Computed values

amorphous InGaZnO4 with 6.9 OH per nm², band of the bend of OH bonded to Hf and In (the higher in wavenumber of 2 such; one mode per cell) at the reacting site before the step O-HfCl3* + H2O → O-HfCl2(OH)* + HCl (earlier: HfCl4 binds at O-H and loses Cl as HCl), 1.2 nm² cell by rev-vdW-DF2 (remark: not checked against measurements; one small patch, and a learned potential made the glass; other bonds also changed, which the equation doesn't show) => IR intensity per cell with the field normal to the surface 15 km/mol
hydroxylated (101) face of α-cristobalite SiO₂ with 4.9 OH nm⁻² present as single silanols, band of the bend of CH bonded to two C and Hf (mixed with the C-C stretch of CH bonded to two C and Hf; the 2nd highest in wavenumber of 5 such; 2 modes per cell) at the reacting site before the step O-Hf(C5H5)(OH)2* + H2O → O-Hf(OH)3* + CpH (earlier: HfCp(NMe2)3 binds at O-H and loses NMe2 as HNMe2, then H2O replaces the grafted group's NMe2 with OH, releasing HNMe2 (twice)), cell area 1.6 nm² by rev-vdW-DF2 (remark: not checked against measurements) => IR intensity per cell with the field normal to the surface 4.8 km/mol
β-Si3N4(0001) with 6.0 NH2 and 6.0 NH per nm², band of the Si-N stretch of NH2 bonded to Si (the higher in wavenumber of 2 such; 2 modes per cell) at the reacting site after the step N-H* + Hf(NMe2)4 → N-Hf(NMe2)3* + HNMe2, 1.5 nm² cell by PBEsol (remark: not checked against measurements; the product may have lower forms; rough, from few k-points) => IR band intensity per simulation cell (sum over both field directions parallel to the surface) 240 km/mol
hydroxylated α-Al2O3(1-102), with 4.1 terminal OH and 4.1 bridging OH per nm², band of the Al-O stretch of OH bonded to Al (one mode per cell) at the reacting site before the step O-H* + SiMe3(NMe2) → O-SiMe3* + HNMe2, 1.2 nm² cell by PBEsol (remark: not checked against measurements; rough, from few k-points) => IR band intensity per simulation cell (sum over both field directions parallel to the surface) 170 km/mol
Si(100)-(2×1) surface made up of H–Si–Si–NH₂ dimers with all NH₂ groups on one side of the row, band of the antisymmetric N-H stretch of NH2 bonded to Si (4 modes per cell) at the reacting site before the step N-H* + HfCl4 → N-HfCl3* + HCl, cell area 1.2 nm² by r²SCAN+rVV10 (remark: not checked against measurements) => IR intensity per cell with the field normal to the surface 3.9 km/mol
hydroxylated (-111) face of monoclinic-phase HfO₂ with singly coordinated OH at 2.3 nm⁻² and bridging OH at 2.3 nm⁻², band of the bend of OH bonded to Hf and In (the lower in wavenumber of 2 such; one mode per cell) at the reacting site after the step O-H* + InMe3 → O-InMe2* + CH4, cell area 1.3 nm² by r²SCAN+rVV10 (remark: not checked against measurements; noisy force constants; the product may have lower forms) => IR intensity per cell with the field normal to the surface 0.7 km/mol
bare Mo(110), band of the antisymmetric stretch of H bonded to Mo and Si (mixed with the symmetric stretch of H bonded to Mo and Si; one mode per cell) at the reacting site before the step SiH2* → SiH* + H* (earlier: SiH4 dissociates at its bond to H, then the fragment gives H to the face), 1.1 nm² cell by r²SCAN+rVV10 (remark: not checked against measurements) => IR intensity per cell with the field normal to the surface 1.0 km/mol
Ru(0001) with 0.25 ML of O in hcp hollows, (2×2), band of the C-C stretch of CH bonded to two C and Ru (mixed with the bend of CH bonded to two C and Ru; the 2nd highest in wavenumber of 4 such; 2 modes per cell) at the reacting site after the step RuCp2 → Ru(C5H5)* + C5H5*, cell area 1.0 nm² by rev-vdW-DF2 (remark: not checked against measurements; another conformer than in r2SCAN+rVV10; the product may have lower forms) => IR intensity per cell with the field normal to the surface 0.0 km/mol